DFT results

We ran DFT-r2SCAN on Cu2AgAu2 [P4/mbm, tetragonal] and found that its shortest Cu–Cu distance is 2.52 Å, its minimum copper–gold bond distance d_min is 2.57 Å and its shortest Ag–Ag distance is 2.86 Å.
We ran DFT-r2SCAN on Mg3Zr2Pt2 [R-3m] and found that its reflectivity (450 nm) is 49 %, its reflectivity (550 nm) is 50 %, its reflectivity (633 nm) is 47 % and its reflectivity (650 nm) is 47 %.